DFT results

Al substituting for Si close to the interface of SiO2 with the polar 4H-SiC surfaces, 1.3 Å into the amorphous SiO2 from interface 2, the C face, (000-1), of 4H-SiC against SiO2, at a site bonded to 1 C + 3 O | DFT-HSE06 (remark: one site in one model; this method missed its lab check) | U_eff = E(q+1) + E(q−1) − 2E(q) at q = 0 0.24 eV